Calculated properties

crystal, case, method, "Si 2p3/2 BE (vs. E_vac of the adsorbate-free surface, one-point calibration to experiment) [eV]", XPS chemical shift of Si 2p3/2 from the substrate component [eV]
bare Si(100) in the p(2×2) buckled-dimer reconstruction, "surface Si atom (bonded to 3 Si, and to C of the adsorbate; 0.5 Å below the adsorbate-free surface's top heavy atom) beside intact adsorbed CO, coverage 0.85 × 10¹⁴ cm⁻²", PBEsol ΔSCF on r2SCAN+rVV10 geometries, 105.11, 0.77